Computed values

r2SCAN+rVV10 run on orthorhombic TlI(010)/cubic BaSnO3(110) interface finished: work of separation = 0.79 J/m², shortest distance across = 2.60 Å, interface dipole = -0.36 eV
r2SCAN+rVV10 with HSE06 band edges run on orthorhombic PtGe2(110)/monoclinic BaBiO3(111) contact (remark: this method failed a lab check: a barrier's change between two metals on one substrate) finished: electron barrier = -0.45 eV, hole barrier = 1.04 eV
HSE06+SOC run on In0.6875Al0.125Ga0.1875As0.5Sb0.5–In0.8125Al0.1875As0.875Sb0.125 heterointerface on GaSb(110) finished: electron barrier from the first layer into the second = -0.309 eV, hole barrier from the first layer into the second = 0.326 eV, calculated first layer's gap = 0.403 eV, calculated second layer's gap = 0.420 eV
HSE06+SOC run on AlAs0.6875P0.3125/GaP on GaP(001) finished: electron barrier from the first layer into the second = 0.546 eV, hole barrier from the first layer into the second = -0.069 eV, calculated first layer's gap = 1.741 eV, calculated second layer's gap = 2.218 eV
r2SCAN+rVV10 with HSE06 band edges run on rhombohedral B6As(10-11) on a tetragonal NiSi3P4(102) substrate finished: valence offset (film less substrate) = -1.16 eV, conduction offset (film less substrate) = 1.31 eV
r2SCAN+rVV10 with HSE06 band edges run on bilayer with W0.25Mo0.75Te2 on top of PtSTe (remark: this method failed a lab check: barrier for holes) finished: hole barrier from the lower sheet into the upper = 0.079 eV
r2SCAN run on gallium replacing silicon at the interface between Y3Si5(0001) and Si(111), areal density 1.3 × 10¹⁴ cm⁻² (remark: a nearly equal site gives another shift; an idealized interface; this method failed its lab check) finished: energy relative to the main interface site (in place of Si, in the interior of Si) = 0.82 eV, energy relative to the main interface site (in place of Si, in the sixth atomic layer of Si) = 0.65 eV, energy relative to the main interface site (in place of Si, in the third atomic layer of Si) = 0.36 eV, energy relative to the main interface site (in place of Si, in the second atomic layer of Si) = 0.00 eV, energy relative to the main interface site (in place of Si, in the first atomic layer of Si) = 0.17 eV, energy relative to the main interface site (as an interstitial, in the interface) = 0.30 eV
r2SCAN run on gallium replacing silicon at the interface between ZrSi(001) and Si(111), areal density 0.49 × 10¹⁴ cm⁻² (remark: the contact is strongly strained; an idealized interface; this method failed its lab check) finished: segregation energy (from the interior of Si) = -0.83 eV, segregation energy (from the interior of ZrSi) = -0.73 eV
r2SCAN with HSE06 band edges run on TaNi3 contact on 6H-SiC(0001) (remark: this method failed its lab check) finished: electron barrier = 1.30 eV, hole barrier = 1.60 eV
HSE06+SOC run on Ga0.875In0.125Sb–Ga0.375Al0.625Sb heterointerface on GaSb(001) finished: electron barrier from the first layer into the second = 0.535 eV, hole barrier from the first layer into the second = 0.314 eV, calculated first layer's gap = 0.453 eV, calculated second layer's gap = 1.302 eV
r2SCAN with HSE06 band edges run on LaPt5 contact on CdZnTe2(001) (remark: this method failed its lab check) finished: electron barrier = 0.59 eV, hole barrier = 0.89 eV
r2SCAN+rVV10 run on cubic Fe(110)/tetragonal CdSnAs2(110) interface (remark: this method failed a lab check: work of separation) finished: work of separation = 2.29 J/m²
r2SCAN+rVV10 run on tetragonal SrNb4O6(001)/cubic ZnGa2O4(100) interface finished: shortest distance across = 2.44 Å, interface dipole = -5.05 eV
r2SCAN run on antimony replacing silicon at the interface between Y3Si5(0001) and Si(111), areal density 1.3 × 10¹⁴ cm⁻² (remark: a lone dopant may differ; an idealized interface; this method failed its lab check) finished: segregation energy (from the interior of Si) = -0.72 eV, segregation energy (from the interior of Y3Si5) = 0.54 eV, partition energy (inside Y3Si5 less inside Si) = -1.26 eV
r2SCAN run on crystalline TaTiN2 deposited on a-HfSiO4, interfacial oxygen 7 nm⁻² (remark: a learned potential made the glass; this method failed its lab check) finished: effective work function = 5.237 eV
HSE06+SOC run on Ga0.3125Al0.6875Sb–InAs heterointerface on InAs(001) finished: electron barrier from the first layer into the second = -1.361 eV, hole barrier from the first layer into the second = 0.363 eV, calculated first layer's gap = 1.298 eV, calculated second layer's gap = 0.300 eV